Formula  System  Method  Cubic forces at classical thermal displacements percent of harmonic  Four phonon percent of heat carrying phonons scattering  Tunnelling percent of conductivity
C49 HfSi$_2$  for T = 600 K  r2SCAN meta-GGA  20  8  1